1. Cu$_2$HgSiSSe$_3$ (Cm): DFT (LDA) (remark: doubtful: the gap is so narrow that the bands may be inverted) harmonic mean of the directional hole effective masses 0.159 m_0
2. La2BiSbO8 (C2): TM (remark: doubtful) harmonic mean of the directional hole effective masses 1.952 m_0
3. Pb$_2$CdO$_2$Cl$_2$ (C2/m): rev-vdW-DF2 harmonic mean of the directional hole effective masses 1.330 m_0
4. Li2TlICl2 (I-42m): HISS harmonic mean of the directional hole effective masses 1.116 m_0, largest normal-mode wavenumber at the simulation cell's Brillouin-zone center 392.3 1/cm, mixing enthalpy with respect to P-4m2 Li$_2$TlI$_3$ and P-4m2 Li$_2$TlCl$_3$ -1.553 meV per atom
5. CaZnAsCl (R-3m): optB86b-vdW harmonic mean of the directional hole effective masses 0.302 m_0
6. CsRbAgAuSSe (P1): DFT-PBEsol (remark: doubtful: it relaxed to a cell whose proportions differ from the given one's by over 8%) harmonic mean of the directional hole effective masses 0.457 m_0, mixing enthalpy with respect to Amm2 CsRbAg$_2$SSe and Amm2 CsRbAu$_2$SSe -8.662 meV per atom
7. In2TeSe (P2/m): r2SCAN+rVV10 harmonic mean of the directional hole effective masses 0.184 m_0
8. CsNa2F3 (Immm): DFT-r2SCAN (remark: doubtful) harmonic mean of the directional hole effective masses 2.539 m_0
9. Sr$_3$BeN$_2$O (P4/mmm): DFT-r2SCAN harmonic mean of the directional hole effective masses 0.745 m_0
10. Bi$_3$Sb$_3$S$_2$Te$_7$ (P1): rVV10 harmonic mean of the directional hole effective masses 0.216 m_0
11. magnesium cadmium zinc selenide Mg$_2$CdZn$_2$Se$_5$ (Imm2): r2SCAN+D3(BJ) harmonic mean of the directional hole effective masses 0.578 m_0
12. Sn3Si2GeN8 (Cm): DFT-PBEsol harmonic mean of the directional hole effective masses 0.691 m_0, G$_{Hill}$ 120.6 GPa, Young's modulus (Voigt–Reuss–Hill average) 305.0 GPa, largest normal-mode wavenumber at the simulation cell's Brillouin-zone center 862.0 1/cm, mixing enthalpy with respect to Imm2 Sn$_3$Ge$_3$N$_8$ and Imm2 Sn$_3$Si$_3$N$_8$ 17.02 meV per atom, Hill-averaged Poisson ratio 0.264
13. Hf2ZrS3Se3 (R3): r2SCAN+D3(BJ) harmonic mean of the directional hole effective masses 0.334 m_0
14. BiSe$_2$Cl$_4$ (P-1): r2SCAN+D3(BJ) harmonic mean of the directional hole effective masses 1.162 m_0
15. ordered AlAs$_{0.6}$Sb$_{0.4}$ (Cm): MS2 (remark: doubtful) harmonic mean of the directional hole effective masses 0.380 m_0
16. Sn$_3$S$_4$Se$_2$ (R3): rVV10 harmonic mean of the directional hole effective masses 0.662 m_0, G$_{Hill}$ 19.19 GPa, Young's modulus (Voigt–Reuss–Hill average) 48.82 GPa, single-crystal elastic constant C11 105.9 GPa, single-crystal elastic constant C12 31.20 GPa